* unpassivated germanium (100) in the p(2×2) tilted-dimer structure, Cl atom (bonded to Si; Cl-Si 2.04 Å; one of 4 alike) of intact adsorbed Si2Cl6, coverage 0.78 per nm²: HSE06 ΔSCF on r²SCAN+rVV10 geometries (remark: its lab check passed, but had no case like this; at best metastable, as a reacted form is lower) Cl 2p3/2 binding energy (referenced to the vacuum level of the adsorbate-free surface, calibrated to one measured line) 204.22 eV
* indium zinc oxide (amorphous, 1 In per 3 Zn), O atom (bonded to 1 In and 3 Zn; 2.94 Å from the defect) at an O vacancy (charge +2; the missing O was bonded to 1 In and 3 Zn; nearest metals Zn at 2.3 Å, Zn at 2.3 Å, Zn at 2.5 Å, In at 2.5 Å and Zn at 3.1 Å): LAK on r²SCAN geometries (remark: such values missed their lab check; a learned potential made the glass; includes a lasting rearrangement of the glass) NQCC C_Q for ¹⁷O 2.46 MHz
* gallium zinc oxide (amorphous, 2 Ga per 1 Zn), O atom (bonded to 3 Ga at 1.85 to 1.90 Å), defect-free, quenched sample 6: r²SCAN with semicore states (remark: such values missed their lab check; a learned potential made the glass) NQCC C_Q for ¹⁷O 5.77 MHz
* Ir(PF3)4 adsorbed on P-precovered Ir(111) with 5.0 P atoms per nm², 1.61 nm² cell: RPBE//rev-vdW-DF2 (remark: the same calculation in rev-vdW-DF2 missed its lab check on clean surfaces; an adsorbed state may be short-lived; the clean surface was searched harder than the layer) weakening of adsorption relative to the clean surface (positive if weaker) -0.51 eV
* reaction H2* → 2 H* on Cl-precovered (11.4 nm⁻²), Al-terminated Al3Ti(110), 1.4 nm² cell: harmonic transition-state theory on r²SCAN+rVV10//rev-vdW-DF2 (remark: the same calculation in rev-vdW-DF2 missed its lab check on clean surfaces' barriers; the layer has a lower arrangement that the search missed; the barrier may be far too high, as the path may not begin at the reactant's lowest pose; the surface itself rearranges; may include a further rebuilding of the surface; a lower path may have been missed; DFT didn't follow the whole path) log10 of the reactive sticking probability at 300 °C, assuming no blocking by the layer -6.8
* amorphous oxide with a metal composition of In:Ga:Zn = 1:3:2, Zn atom (bonded to 4 O and 1 H; to 4 O without the defect; 1.67 Å from the defect) at an O vacancy holding one H (charge +1; as H on metal; the missing O was bonded to 2 Ga and 2 Zn; nearest metals Zn at 1.7 Å, Ga at 1.9 Å, Ga at 2.3 Å, Zn at 2.4 Å and Ga at 3.4 Å): r²SCAN (remark: such values missed their lab check; a learned potential made the glass) ⁶⁷Zn quadrupolar coupling constant C_Q -15.2 MHz, asymmetry ηQ of the quadrupole coupling tensor 0.70
* IrAl in Pm-3m, La migration by the vacancy mechanism, on Ir's site, paired with a vacancy of Ir: optB86b-vdW on r²SCAN geometries (remark: not checked against measurements; may not be converged with the cell's size; the host rearranges differently round the pair and the lone vacancy) solute–vacancy binding enthalpy at 0 K (positive when the pair is bound) 0.87 eV
* reactant adduct in the vapor-phase protolysis step AlH(CH3)2 + PH3 → AlH(CH3)(PH2) + CH4, singlet: ωB97X-D3(BJ) distance between the H and C atoms that become bonded in the reaction 3.90 angstrom, H–C Mayer BO (bond made in the reaction) 0.00
* amorphous In-Ga-Zn oxide (In:Ga:Zn = 1:3:6), Zn atom (bonded to 3 O; 3.98 Å from the defect) at an O vacancy holding two H (charge 0; as two H on metals; the missing O was bonded to 1 Ga and 3 Zn; nearest metals Ga at 1.6 Å, Zn at 2.1 Å, Zn at 2.2 Å, Zn at 2.7 Å and Zn at 3.4 Å): r²SCAN (remark: such values missed their lab check; a learned potential made the glass) ⁶⁷Zn quadrupolar coupling constant C_Q 60.1 MHz, asymmetry ηQ of the quadrupole coupling tensor 0.08
* Zn2SnO4 (P4122) with Sb at 6.25% of the Sn positions and a dopant density of 7.7×10^20 cm^-3, periodic array of neutral dopants, at the undoped r2SCAN lattice, no spin-orbit coupling: r²SCAN (remark: not checked against measurements) M_rms·V_cell for dopant scattering of electrons (q = 0.63 Å⁻¹, states 1.11 eV from Ec) 82 eV Å³
* NH3* on Mo(110) at an acac precoverage of 2.3 nm⁻², 1.75 nm² cell, acac: acetylacetonate: rev-vdW-DF2 (remark: the layer has a lower arrangement that the search missed) minimum adsorbate–surface N–Mo distance 2.29 angstrom, length of the longest N-H bond within the adsorbed species 1.03 angstrom
* Si3H8* → SiH3SiH2* + SiH3* on NbSi2(10-12) with Si termination and a N(CH3)2 precoverage of 3.9 per nm², 1.53 nm² cell: optB88-vdW//rev-vdW-DF2 (remark: the same calculation in rev-vdW-DF2 missed its lab check on clean surfaces' barriers; the surface itself rearranges; the layer rearranges into a higher form than its reference, and a lower one may exist; an adsorbed state may be short-lived; only an estimate, as no saddle converged) activation energy of the reverse reaction from the separately adsorbed products 1.80 eV
* HfN in Fm-3m, Cd on N's site: RPBE on r²SCAN geometries (remark: not checked against measurements) solution energy of Cd relative to bulk Cd and N2 9.59 eV
* adsorbate-free α-Al2O3(0001), band of the antisymmetric Al-O stretch of O bonded to three Al and Hf (mixed with the symmetric Hf-O stretch of O bonded to three Al and Hf; Al-O stretch of O bonded to three Al and Hf; one mode per cell) at the reacting site after the step HfCl4 → HfCl3* + Cl*, 1.4 nm² cell: GGA-PBEsol (remark: such values missed their lab check in r2SCAN+rVV10; other bonds also changed, which the equation doesn't show; the product may have lower forms) harmonic wavenumber 778 1/cm
* amorphous oxide with a metal composition of In:Ga:Zn = 3:1:1, O atom (bonded to 2 In and 1 Ga; 2.86 Å from the defect) at interstitial H (charge -1; as a hydroxyl; nearest metals In at 2.4 Å, In at 2.7 Å, In at 2.7 Å, In at 3.0 Å and Ga at 3.2 Å): r²SCAN (remark: such values missed their lab check; a learned potential made the glass; the structure isn't a minimum in HSE06; it may ionize in a larger cell; metals trap two of the electrons, and in HSE06 such forms are almost never as stable as charge +1; the sign means little, as η is near 1) NQCC C_Q for ¹⁷O -4.49 MHz, asymmetry ηQ of the quadrupole coupling tensor 0.90
* C-type yttrium oxide, pair made of substitutional calcium on the yttrium site and substitutional zirconium on the yttrium site, charge -1, spin 1/2, on the Y site with 6 O at a mean 2.28 Å and the Y site with 6 O at a mean 2.28 Å, about C1 symmetry, nucleus: Y with 6 O at 2.27 to 2.33 Å, 3.82 Å from the atom with the most spin: HSE Voronoi spin population of the atom 0.101 electrons, s-projected spin magnetization within the atom's PAW sphere 0.005 electrons, p contribution to the site's PAW-sphere spin magnetisation 0.010 electrons, d contribution to the site's PAW-sphere spin magnetisation 0.054 electrons, f-projected spin magnetization within the atom's PAW sphere 0.002 electrons
* H-Si(110) surface with each top Si atom singly terminated, etch step (*Si)(*SiH)Si(OH)2 + H2O(g) + NH3(g) → (*SiH)Si(OH)3 + *SiH + NH3(g) (H2O breaking the Si-Si back bond, with NH3 as the proton's relay; once the site has reacted with 1 H2O), 1.25 nm² cell: r²SCAN+rVV10 (remark: not checked against measurements) total binding energy of the two coadsorbed reactants relative to the free molecules and surface (negative if bound) -1.03 eV, reaction energy from separated reactants to separated products -1.60 eV, reaction energy E_rxn (separated reactants to separated products, best of the sites sampled) -1.65 eV, energy change on forming the adsorbed products from the separated reactants -1.72 eV, desorption energy of the gas-phase product 0.12 eV
* wurtzite aluminum nitride, pair made of substitutional boron on the aluminum site and substitutional germanium on the aluminum site, charge 0, spin 1/2, about C1 symmetry, nucleus: Al with 4 N at 1.88 to 1.90 Å, 6.12 Å from the atom with the most spin: r²SCAN on HSE06 geometries (remark: this charge is never the stable one) quadrupole coupling constant CQ(²⁷Al) 2.14 MHz, Voronoi spin population of the atom 0.012 electrons
* aqueous reaction SiF3-NHSi(NH2)3 + OH⁻ (Si–N scission, SiN_x cluster model), 3 further explicit waters, etchant at 1 mol/L, associative path: PBE0-D3(BJ)/SMD//B3LYP-D4 (remark: this method missed its lab check; in ωB97M-V/SMD it lies below a neighboring minimum, so is no barrier from that side) Gibbs free energy of TS3 (H transfer) relative to the separated reactants at 25 °C -24.6 kJ/mol
* interstitial H near the interface of Hf0.5Zr0.5O2/SiO2 on Si(001), 0.7 Å into the amorphous SiO2 from interface 2, the first interface of SiO2 with Hf0.5Zr0.5O2, bonded to 1 O at charge +1, bonded to 1 Si at charge -1: HISS (remark: one site in one model; includes a wider rearrangement of the stack; its depth differs with its charge; the same calculation in HSE06 missed its lab check) thermodynamic transition level ε(+1/-1) relative to the Si valence band maximum 0.58 eV
* amorphous In-Ga oxide (In:Ga = 3:1), O atom (bonded to 4 In; 3.56 Å from the defect) at an O vacancy holding one H (charge +1; as H on metal; the missing O was bonded to 3 In and 1 Ga; nearest metals In at 2.0 Å, In at 2.4 Å, Ga at 2.5 Å, In at 2.6 Å and In at 2.8 Å): r²SCAN (remark: such values missed their lab check; a learned potential made the glass; includes a lasting rearrangement of the glass; the sign means little, as η is near 1) NQCC C_Q for ¹⁷O 1.95 MHz, asymmetry ηQ of the quadrupole coupling tensor 0.96
* reaction Ti(CH2)(CH3)Cp2* → Ti(CH3)Cp2* + CH2* on N/Ti-terminated TiN(100): harmonic transition-state theory on r²SCAN+rVV10//rev-vdW-DF2 (remark: the same calculation in rev-vdW-DF2 missed its lab check on barriers; the barrier may be too low, as DFT didn't follow the whole path) log10 of the rate constant of the forward reaction in s⁻¹ at 200 °C 1.3, log10 of the rate constant of the forward reaction in s⁻¹ at 300 °C 3.5, log10 of the rate constant of the forward reaction in s⁻¹ at 400 °C 5.0, base-10 logarithm of the per-site reverse rate constant in s⁻¹ at 300 °C and unit coverages 4.9
* amorphous oxide with a metal composition of In:Ga:Zn = 1:2:1, O atom (neighbours Ga at 1.82 Å (which has 4 O), Ga at 1.95 Å (5 O), Ga at 1.98 Å (5 O)), defect-free, quenched sample 8, 1 eV broadening, energy scale calibrated to ZnO's measured peak: LAK with a full core hole on r²SCAN geometries (remark: not checked against measurements; a learned potential made the glass) O K-edge XAS peak cross-section (1st of 3 peaks) 1.03 Mb, O K-edge absorption cross section at the 2nd of 3 peaks 0.81 Mb, peak absorption cross section σ_peak at the oxygen K edge (3rd peak out of 3) 0.37 Mb
* bare siloxane-terminated α-quartz SiO2(0001), reaction WF6 → WF5* + F* (dissociative adsorption), 1.44 nm² cell: HSE06-D3(BJ)//r²SCAN+rVV10 (remark: r2SCAN+rVV10 missed its lab check on barriers; another bond may react more easily; may be largely strain) ΔE‡_rev 0.19 eV